Calculated properties

rSCAN gives a Mg(Al)⁰ center (12-fold site) in SrMg₇Al₅ (Cm) (26-atom cell, chemical potentials of the pure elements) (remark: doubtful: it includes the strain energy of another functional's geometry) a formation energy of 0.01 eV.

DFT (PBEsol) gives the (110) surface of Cs₂NaScH₆ (Fm3̄m) (12.5 Å thick layer) an ionisation energy of 4.91 eV.

DFT (r2SCAN) predicts that Fe3Ni4Al (I4/mmm) has a net spin moment of 1.38 μ_B/atom.

DFT (r2SCAN) gives a Vac(Ti)⁰ center in Mg₂Ti₃AlS₈ (R3̄m) (28 atoms per supercell) a mean outward relaxation of the nearest neighbours around the defect of 0.050 Å and a maximum atomic displacement in the host lattice of 0.172 Å.

mBEEF gives a Vac(Bi)⁰ center in Sc₂Zr₂BiAs (I4mm) (30-atom cell, chemical potentials of the pure elements) (remark: doubtful: it includes the strain energy of another functional's geometry) a formation energy of 3.55 eV.

DFT (r2SCAN) gives Sc4InGaN6 (Pmm2) a computed width of the largest electronic gap close to E_F of 1.160 eV and a computed occupied-unoccupied gap of 1.160 eV.

hybrid DFT (HSE06) gives the (001) surface of FeAu₄ (I4/mmm) (9.9 Å thick layer) a computed E_gap of 0.00 eV.

DFT (r2SCAN) gives a Fe(V) center (10-fold site) in SrV₃O₇ (Pmmn) (Fe doping level: 16.7%) a net spin magnetisation per cell of 9 μB and a largest local spin magnetic moment μ_spin of 3.590 μB.

hybrid DFT (HSE06) predicts that a Vac(Cu)⁰ center (site 1 of 2) in CaMg₆Cu₆ (C2/m) (26 atoms per supercell) has an electronic density of states near the Fermi level (within about 0.4 eV) of 0.336 states/eV per atom.

DFT (r2SCAN) gives the (010) surface of Cd₅S₂SeTe₂ (Cm) (8.7 Å thick layer) an E_surf of 0.32 J/m2.

DFT (r2SCAN) gives a Si(Ti)⁰ center (site 2 of 4) in Ti₄RuNi₃Si₄ (Pm) (24-atom cell, chemical potentials of the pure elements) a formation energy of 2.65 eV.

DFT (LDA) predicts that the (101) surface of MoPt (P4/mmm) (6.8 Å film) has an electronic density of states near the Fermi level (within about 0.2 eV) of 1.163 states/eV per atom.

DFT (PBEsol) gives YAgSnTe₃ (P2₁/m) (remark: without LO-TO splitting) a highest Γ-point phonon frequency of 169 1/cm.

DFT (LDA) gives an Au(Bi)⁰ center in Au₂Ag₂SnBi (I4mm) (30-atom cell, chemical potentials of the pure elements) (remark: doubtful: it includes the strain energy of another functional's geometry) a formation energy of 0.75 eV.

PBEsol+DMFT predicts that a Ta(Hf) center in HfVMn₄ (F4̄3m) (1 out of 4) has a largest long-lived d-shell local moment in the paramagnetic state of 0.584 μB and a maximum equal-time d-shell moment of 2.077 μB.

hybrid DFT (HSE06) predicts that the (100) surface of NbMo (P4/nmm) (9.0 Å thick layer) has a work function of 4.45 eV.

hybrid DFT (HSE06) gives the (100) surface of Pb₂Cd₂SnSe₅ (R3̄m) (10.7 Å thick layer) an ionisation energy of 4.58 eV.

TASK gives Gd2ZrO5 (Cmcm) a net spin moment of 1.75 μ_B/atom.

mBEEF gives a two-dimensional crystal of Ta₆Mo₆S₁₁NSe₁₂ (remark: doubtful) a work function of 6.14 eV.

hybrid DFT (HSE06) predicts that a Hf(La) center in La₄AgGa (P4/mcc) (1 out of 16) has an electronic density of states near the Fermi level (within about 0.4 eV) of 1.007 states/eV per atom.

hybrid DFT (HSE06) predicts that the (010) surface of Cs₂AgNbS₄ (Fddd) (17.6 Å thick layer) has a computed minimum direct energy gap of 2.699 eV.

SOGGA gives CdHgZn2Sn4Sb8 (C2) (remark: doubtful: it includes the strain energy of another functional's geometry) a ΔH_mix relative to HgZnSn₂Sb₄ (Ama2) and CdZnSn₂Sb₄ (Ama2) of 0.213 meV atom⁻¹.

hybrid DFT (HSE06) gives a Hf(Ta) center in K₃TaSe₂Po₂ (Fmm2) (1 out of 4) a computed width of the largest electronic gap close to E_F of 1.960 eV and a computed occupied-unoccupied gap of 0.000 eV.

DFT (r2SCAN) predicts that Ti₂NbSn (Cmcm) has an electronic density of states near the Fermi level (within about 0.2 eV) of 0.846 states/eV per atom.